DFT results

| Compound | Space group | Case | Method | Remark | Result |
|---|---|---|---|---|---|
| thallium titanium fluoride (Tl2TiF6) | P-3m1 | (10-10) surface plane, Tl termination above F | r²SCAN | - | specific surface energy 0.17 J/m2 |
| HgSbAs | C2/m | - | r²SCAN+rVV10 | - | ΔHf 0.11 eV atom⁻¹ |
| calcium ferrite-type CaAl2O4 | Pnma | (101) surface, ending in O (out of AlO) over half a plane of O, Al (out of AlO) and Ca, from the bulk band edges | HSE | - | ionization potential (IP) 8.52 eV |
| Cu3VTe3S | R3m | (11-20) surface plane, CuTe termination above CuVTeS, from the bulk band edges | r²SCAN | - | ionization potential (IP) 4.32 eV |
| lithium niobate-type MgTiO3 | - | Mg-on-Ti antisite defect (Mg_Ti) | r²SCAN with HSE06 band edges | - | emission FWHM at 300 K for electron capture in charge state -1 0.71 eV |
| bismuth indium telluride (BiInTe) | Pnma | (001) surface plane, Te termination above Bi, In and Te | r²SCAN+rVV10 | - | direction-averaged surface stress (tensile positive) 0.2 N/m |
| K4PdP2S8 | P-1 | neutral P vacancy (V_P), P-rich growth conditions | r²SCAN+rVV10 | ends as S on P's site beside a vacancy of S | unrelaxed formation energy E_f 7.17 eV; change in net magnetisation 1 Bohr magnetons |
| magnesium aluminum sulfide (MgAl2S4) | Pnma | Fe on the Mg site (Fe_Mg), growth conditions giving the lowest defect formation energy | r²SCAN with HSE06 band edges | further charges may be stable | defect formation enthalpy with the Fermi energy at midgap 0.26 eV |